Within r2SCAN, zinc substituting for hafnium near the interface of amorphous HfO2 on amorphous InGa3Zn2O8 (z = 1.0 Å into a-HfO2 (z = 0 at interface 1), bonding neighbors: 5 O) (remark: one site in one model; a metastable level in HSE06; the glass itself may hold the carrier; involves a charge at which the stack's own anions bond to each other; the same calculation in HSE06 missed its lab check) is found to have a transition level above valence band of amorphous InGa3Zn2O8 (0/-1) of 1.40 eV. Within HISS, O_i near the a-Al2O3/a-InGa3Zn2O8 interface (at a depth of 3.6 Å in amorphous Al2O3 from interface 1, bonded to 1 Al + 1 O for q = +1 and to 4 Al for q = -2) (remark: one site in one model; the same calculation in HSE06 missed its lab check) is found to have a transition level above valence band of amorphous InGa3Zn2O8 (+1/0) of 1.52 eV and a transition level above valence band of amorphous InGa3Zn2O8 (0/-2) of 2.73 eV.